DFT results

Compound & Symmetry & Method & Result \\
\hline
hexagonal Ba5SrIn3 & P63/mcm & r²SCAN & 5p-projected electron count per Ba site in the occupied bands 6.0; barycentre of the filled part of the Ba 5p band referenced to the Fermi energy -14.12 eV; 5s-projected electron count per In site in the occupied bands 1.7; barycentre of the filled part of the In 5s band referenced to the Fermi energy -4.71 eV; 5p-projected electron count per In site in the occupied bands 3.4; barycentre of the filled part of the In 5p band referenced to the Fermi energy -0.61 eV \\
C6H6AgNO2 & P21/c & r2SCAN+rVV10 & 2p-projected electron count per N site in the occupied bands 3.7; mean energy of the filled nitrogen 2p states measured from the valence band edge -4.56 eV; 1s-projected electron count per H site in the occupied bands 0.6; mean energy of the filled hydrogen 1s states measured from the valence band edge -5.20 eV \\